Computed values

1. a-In–Ga–Zn–O with cation ratio In:Ga:Zn = 3:1:1, O atom (bonded to 2 In and 1 Ga at 1.78 to 2.18 Å), non-defective cell, melt-quench realization 5: HSE06 on r2SCAN geometries (remark: such values missed their lab check; a learned potential made the glass) ¹⁷O quadrupolar coupling constant C_Q 4.81 MHz
2. clean TiN(100), I atom (bonded to Ti of the surface) of reacted SiI4 (split into I3Si (on Ti) and I (on Ti)), 0.86 nm⁻² coverage: r2SCAN on r2SCAN+rVV10 geometries (remark: other products may be lower) Q_Bader of I (ground state) -0.63 e, Bader charge on I in the core-hole state, including the charge of the hole 0.01 e, Bader electrons gained by the adsorbate upon core-hole creation (overestimates the charge transfer) 0.48
3. the aqueous half-reaction [Cu(C6H15NO3)(H2O)]²⁺ + e⁻ ⇌ [Cu(C6H15NO3)(H2O)]⁺, ligand, in any protonation state: triethanolamine: ωB97M-V/SMD//B3LYP-D4 with no outer waters and a literature proton hydration energy (remark: this method missed its lab check; the method's mean absolute error on like measurements is 0.49 V; a structure keeps a stray imaginary mode) standard electrode potential vs SHE 0.37 V
4. amorphous indium gallium oxide with an atomic In:Ga ratio of 2:1, In atom (bonded to 7 O; to 6 O without the defect; 3.66 Å from the defect) at interstitial H (charge -1; as a hydroxyl; nearest metals Ga at 2.5 Å, In at 2.7 Å, In at 2.8 Å, In at 3.0 Å and In at 3.1 Å): HSE06 on r2SCAN geometries (remark: such values missed their lab check, which had only other elements; a learned potential made the glass; it may ionize in a larger cell; metals trap two of the electrons, and in HSE06 such forms are almost never as stable as charge +1; includes a lasting rearrangement of the glass) C_Q (e²qQ/h) of ¹¹⁵In 165 MHz
5. h-BN, O–H complex (O(N)–H(i)), at the measured lattice, charge +1, spin 1/2, about Cs symmetry, nucleus: N with 3 B at 1.46 Å, 1.81 Å from the atom with the most spin: r2SCAN on HSE06 geometries (remark: in a test radical the isotropic part was over 25% off the all-electron value) a_iso(¹⁴N) 25.7 MHz, axial part b of the ¹⁴N hyperfine interaction (A∥ = a_iso + 2b) 9.54 MHz
6. a-In–Ga–Zn–O with cation ratio In:Ga:Zn = 1:3:2, O atom (bonded to 1 Ga and 2 Zn; 3.75 Å from the defect) at an O vacancy (charge 0; the missing O was bonded to 2 Ga and 1 Zn; nearest metals Ga at 1.7 Å, Ga at 1.7 Å, Zn at 2.8 Å, Ga at 3.2 Å and Ga at 3.3 Å): HSE06 on r2SCAN geometries (remark: such values missed their lab check; a learned potential made the glass) ¹⁷O quadrupolar coupling constant C_Q 5.27 MHz
7. t-ZrO2:Al (P42/nmc) with 12.5% Al on the cation sublattice and 3.12% charge-compensating V_O on the O sublattice, εxx = εyy = +2% referred to the polar phase's (001) plane, this phase's own lowest-energy orientation, one SQS realization, Zr28Al4O62: r2SCAN+rVV10 (remark: the tetragonal cell is distorted, and is tetragonal only on average) density ρ 5.485 g/cm^3, effective polar phonon wavenumber 272 cm-1
8. p(2×2) asymmetric-dimer reconstruction of clean Ge(100), C atom (in C4H13N2Si; bonded to 3 H and N; one of 4 alike) of the adsorbed product of the step SiH(NMe2)3 → SiH(NMe2)2* + NMe2*, 0.78 nm⁻² coverage: r2SCAN on r2SCAN+rVV10 geometries (remark: the product may have lower forms) Q_Bader of C (ground state) 0.34 e, Bader charge on C in the core-hole state, including the charge of the hole -0.81 e, Bader electrons gained by the adsorbate upon core-hole creation (overestimates the charge transfer) 0.28, highest minus lowest initial-state C 1s core-level shift (CLS) among like atoms 0.26 eV
9. GaAl7N8 [Cm], Mn incorporated on the Ga sublattice (MnGa), alloy with ordered site occupancies: hybrid DFT (HSE06) nearest-neighbor Mn-N distance (charge state -1) 2.05 Å, Mn off-site displacement, q = -1 0.00 Å
10. α-Al2O3, Ir incorporated on the Al sublattice (IrAl), charge +1, spin 1/2, about C3 symmetry, nucleus: Al with 6 O at 1.84 to 1.99 Å, 3.57 Å from the atom with the most spin, mean of 3 alike: hybrid DFT (HSE06) (remark: the isotropic part lacks core polarization) ²⁷Al Fermi contact coupling A_iso 1.44 MHz, ²⁷Al anisotropic hyperfine constant b (A∥ = a + 2b) 0.70 MHz
11. amorphous In-Ga-Zn oxide (In:Ga:Zn = 2:3:1), O atom (of those within 4 Å) whose 1s level changes most at interstitial H (charge -1): HSE06 ΔSCF on r2SCAN geometries (remark: not checked against measurements; a learned potential made the glass; without the cell's charged background, about 0.2 eV higher per unit of positive charge; some sites aren't minima in HSE06; some sites include a lasting rearrangement of the glass; most sites probably have a lower form) mean O 1s binding energy of 32 sites minus that of all O atoms in the defect-free film -0.34 eV, O 1s chemical shift with respect to the average O 1s binding energy in the defect-free film, lowest of 32 sites -1.24 eV, shift in O 1s core-electron binding energy (ΔCEBE) from the O average of the film without defects, maximum of 32 sites 0.58 eV, mean core-level binding-energy shift ΔEB of O 1s (4 sites bonded to 2 In and 1 Ga, zero at the O average of the defect-free film) -0.44 eV, mean core-level binding-energy shift ΔEB of O 1s (3 sites bonded to 3 In and 1 Ga, zero at the O average of the defect-free film) -0.32 eV, mean core-level binding-energy shift ΔEB of O 1s (11 sites bonded to 1 In and 2 Ga, zero at the O average of the defect-free film) -0.30 eV
12. OH-terminated anatase TiO2(001) with 4.7 terminal OH groups per nm², reaction OH* + tBuOH → OtBu* + H2O (surface group's replacement), periodic surface cell, 1.28 nm²: transition-state theory on RPBE//r2SCAN+rVV10 (remark: not checked against measurements) log10 of the rate coefficient in s⁻¹ for crossing the barrier out of the adsorbed state at 100 °C 0.2, log10 of the rate coefficient in s⁻¹ for crossing the barrier out of the adsorbed state at 200 °C 2.9, log10 of the rate coefficient in s⁻¹ for crossing the barrier out of the adsorbed state at 300 °C 4.7, log10 of the rate coefficient in s⁻¹ for crossing the barrier out of the adsorbed state at 400 °C 6.0
13. amorphous gallium zinc oxide with an atomic Ga:Zn ratio of 2:1, O atom (bonded to 3 Ga; 2.64 Å from the defect) (the higher in coupling of 2 such) at an O vacancy holding one H (charge +1; as H on metal; the missing O was bonded to 2 Ga and 1 Zn; nearest metals Zn at 1.7 Å, Ga at 1.8 Å, Ga at 3.1 Å, Ga at 3.3 Å and Ga at 3.3 Å): HSE06 on r2SCAN geometries (remark: such values missed their lab check; a learned potential made the glass) ¹⁷O quadrupolar coupling constant C_Q 5.56 MHz
14. a-In–Ga–Zn–O with cation ratio In:Ga:Zn = 10:1:1, In atom (with a share of the trapped electrons; neighbours O at 2.08, 2.15, 2.16 and 2.20 Å; nearest metal In at 2.96 Å; 2.75 Å from the defect) at an O vacancy (charge 0; the missing O was bonded to 3 In; nearest metals In at 2.1 Å, In at 2.2 Å, In at 2.8 Å, In at 3.6 Å and In at 3.6 Å): DFT (r2SCAN) (remark: not checked against measurements; a learned potential made the glass; it may ionize in a larger cell; includes a lasting rearrangement of the glass; with the core hole its sign may differ) In 1s XPS binding energy shift (initial-state approximation) referenced to the mean of all In sites in the defect-free film 0.32 eV, initial-state ΔBE(In 1s) vs. the same atom without the defect 0.82 eV
15. Ni3Si [Pm-3m], vacancy-mediated Ir diffusion, substitutional on the Ni site, paired with V_Ni: DFT (r2SCAN) (remark: not checked against measurements) binding energy of the solute–vacancy pair (positive values mean binding) 0.18 eV
16. [Pb(C4H3O6)(H2O)]⁻ in aqueous solution, distorted seesaw, singlet, ligand bound by 1 alcohol O, 1 alcohol OH and 1 carboxyl O, protonated at coordinated alcohol O; ligand, in any protonation state: L-tartrate: ωB97M-V/SMD//B3LYP-D4 with no outer waters IAO partial charge of Pb 1.28 e, q(L-tart), IAO -2.31 e, net charge of the inner-sphere water molecule in the intrinsic atomic orbital basis 0.03 e, maximum hydrogen IAO charge 0.412 e
17. a-In–Ga–Zn–O with cation ratio In:Ga:Zn = 2:1:2, O atom (bonded to 3 In and 1 Ga; 2.72 Å from the defect) at an O vacancy holding two H (charge 0; as two H on metals; the missing O was bonded to 1 In, 1 Ga and 1 Zn; nearest metals Ga at 1.7 Å, Zn at 2.1 Å, In at 2.2 Å, Zn at 3.4 Å and Ga at 3.5 Å): HSE06 on r2SCAN geometries (remark: such values missed their lab check; a learned potential made the glass) ¹⁷O quadrupolar coupling constant C_Q 2.67 MHz
18. α-cristobalite SiO2(101) slab with 4.9 single Si–OH groups per square nanometer of surface, reaction O-Zr(C5H5)(OH)2* + H2O → O-Zr(OH)3* + CpH (co-reactant's ligand exchange; following O-H* + ZrCp(NMe2)3 → O-Zr(C5H5)(NMe2)2* + HNMe2 and then O-Zr(C5H5)(NMe2)2* + H2O → O-Zr(C5H5)(NMe2)(OH)* + HNMe2 and then O-Zr(C5H5)(NMe2)(OH)* + H2O → O-Zr(C5H5)(OH)2* + HNMe2; the grafted Zr is bonded to one O of the surface), slab area 1.63 nm² per cell: transition-state theory on r2SCAN+rVV10 (remark: this method missed its lab check on barriers; a higher saddle may lie on the way; a lower path may exist) common logarithm of the rate coefficient in s⁻¹ for reaction from the adsorbed state at T = 300 °C 4.7, common logarithm of the rate coefficient in s⁻¹ for reaction from the adsorbed state at T = 400 °C 5.9
19. WO3 [P21/c], interstitial Pd: r2SCAN with HSE06 band edges (remark: a further charge may be stable; a lower state may be missing; a charge may not be stable) minimum stable charge state 0.00 e
20. 4H-SiC, Na incorporated on the C sublattice (NaC), 4H, hexagonal C site, q=+2, 1 unpaired e⁻, Na in a vacancy–interstitial-like position, 1·10²⁰ defects per cm³, free-carrier scattering neglected: HSE06 (partly with r2SCAN force constants) + T-matrix and Boltzmann transport (remark: the same calculation in r2SCAN missed its lab check on dopants that give free carriers; the defect's scattering is probably a little low; leaves out scattering by the defect's spin or reorientation; may not be converged in the phonon mesh; from a small supercell, whose images affect the defect strongly; rough, as a distortion around the defect is nearly unstable) κ_lat perpendicular to c at 300 K 142 W m⁻¹ K⁻¹, lattice contribution to the thermal conductivity in the c direction at 300 K 136 W m⁻¹ K⁻¹
21. Ni_i in amorphous Ta2O5, charge state q = +1, lowest-energy site per supercell, averaged over supercells: DFT (r2SCAN) (remark: this method missed its lab check; a learned potential made the glass) shortest Ni–X distance (X = any atom) 1.91 Å
22. aqueous oxidation of the Si-P bond of Si(OH)3-PH2 (a cluster model of phosphorus-doped silicon) by peracetic acid, 3 additional explicit water molecules, 1 M etchant, stepwise oxidation: ωB97M-V/SMD//B3LYP-D4 (remark: this method missed its lab check; B3LYP-D4 and ωB97M-V disagree, so the saddle may be misplaced) gas-phase electronic contribution to the activation free energy at 25 °C 38.9 kJ/mol, contribution of implicit solvation to the free energy of activation at 25 °C -7.0 kJ/mol, contribution of the zero-point energy change to the free energy of activation at 25 °C 4.8 kJ/mol, thermal enthalpy contribution to the Gibbs free energy of activation at 25 °C -0.4 kJ/mol, entropic barrier −TΔS‡ at 25 °C 51.9 kJ/mol
23. NiAl [Pm-3m], defect pair of chlorine and off-center oxygen, each replacing one nickel atom,, CsCl-type structure, 108-site supercell, pair separation 5.19 Å, lattice-site separation 4.05 Å, no shared host neighbors, O coordinated by 4 Al and 1 Ni: DFT (r2SCAN) shortest O-Al interatomic distance 1.96 Å, displacement of O from the ideal lattice site 1.16 Å
24. reaction RuCp2* → Ru(cyclo[CCHCHCHCH])(Cp)* + H* on Ru(0001) precovered with 7.5 CO per nm², cell cross-section 1.59 nm^2: optB88-vdW//rev-vdW-DF2 (remark: the same calculation in rev-vdW-DF2 missed its lab check on clean surfaces' barriers; any barrier to entering the layer is left out) transition-state energy referenced to the vapour-phase reactant -0.94 eV
25. H-covered Ge(001)-2×1, neutral Te atom on Ge's site, periodic surface cell, 1.28 nm²: r2SCAN+rVV10 (remark: includes a rearrangement of the surface) average Te–host bond length in the topmost atomic layer 2.61 Å, mean Te–host bond length at a layer-3 site under a dimer row 2.65 Å
26. amorphous Ga-Zn oxide (Ga:Zn = 1:5), O atom (bonded to 4 Zn; 3.72 Å from the defect) at interstitial H (charge +1; as a hydroxyl; nearest metals Zn at 2.4 Å, Zn at 2.5 Å, Zn at 2.5 Å, Zn at 2.6 Å and Zn at 2.6 Å): DFT (r2SCAN) (remark: not checked against measurements; a learned potential made the glass; without the cell's charged background, about 0.2 eV higher per unit of positive charge; with the core hole its sign may differ) O 1s XPS binding energy shift (initial-state approximation) referenced to the mean of all O sites in the defect-free film -0.01 eV, initial-state ΔBE(O 1s) vs. the same atom without the defect -0.05 eV
27. beta-ZrF4 (100), reaction Zr(OH)2* + F* + H2O(g) → Zr(OH)3* + HF(g) at a top Zr atom (originally bonded to 6 F), 1.54 nm^2 surface supercell: RPBE//r2SCAN+rVV10 (remark: not checked against measurements) reaction energy for uptake of the ligand 0.51 eV
28. NiSi(010) (clean surface, Pnma indexing, b = shortest axis), Cl atom (in Cl3Nb; bonded to Nb, and to Ni of the surface) of reacted NbCl5 (split into Cl3Nb (on Ni and Si), Cl (on Si) and Cl (on Ni and Si)), 0.89 nm⁻² coverage: r2SCAN on r2SCAN+rVV10 geometries (remark: the thin slab distorts; the surface is metastable, as it has a lower form; other products may be lower) Q_Bader of Cl (ground state) -0.56 e, Bader charge on Cl in the core-hole state, including the charge of the hole -0.02 e, Bader electrons gained by the adsorbate upon core-hole creation (overestimates the charge transfer) 0.73
29. rutile GeO2 [P42/mnm], As–As complex (AsGe–AsGe), charge +1, spin 1/2, about C2v symmetry, nucleus: Ge with 6 O at 1.86 to 1.91 Å, 3.44 Å from the atom with the most spin, mean of 2 alike: hybrid DFT (HSE06) (remark: this charge is never the stable one) ⁷³Ge quadrupolar coupling constant 18.0 MHz, η 0.58, Voronoi spin population of the atom 0.006 electrons, integrated s spin density inside the atomic PAW sphere 0.005 electrons, p-orbital spin population in the atom's PAW sphere 0.002 electrons, d contribution to the site's PAW-sphere spin magnetisation 0.001 electrons
30. HfZrO4 [Pc], Al–Si complex (AlZr–SiHf), polar orthorhombic phase, Hf and Zr in alternate (001) planes, charge 0, spin 1/2, about C1 symmetry, nucleus: Al with 6 O at 1.91 to 2.12 Å, part of the defect, 4.34 Å from the atom with the most spin: hybrid DFT (HSE06) (remark: a lower, rearranged state exists) ²⁷Al CQ 3.29 MHz, η 0.64, Voronoi spin population of the atom 0.000 electrons
31. MgO [Fm-3m], Ga on Mg's site next to Ti on Mg's site, charge -1, spin 1, about C2v symmetry, nucleus: Ti with 6 O at 2.16 to 2.28 Å, part of the defect and with the most spin: hybrid DFT (HSE06) (remark: transition-metal guests' couplings missed their lab check; much of the isotropic part may be the PAW potential's error; the orbital term is left out, and may be large) ⁴⁷Ti hyperfine matrix eigenvalue with the smallest absolute value 21.8 MHz, ⁴⁷Ti hyperfine matrix eigenvalue with the second-largest absolute value 42.8 MHz, ⁴⁷Ti hyperfine matrix eigenvalue with the largest absolute value 44.4 MHz, core-polarization contribution to the ⁴⁷Ti isotropic hyperfine coupling 49.7 MHz
32. the reaction CH2N* → CH2* + N* on Al/Cu-terminated η2-CuAl(001) (axes b < c < a): rev-vdW-DF2 (remark: not checked against measurements) ΔE of reaction with adsorbates at infinite separation 0.07 eV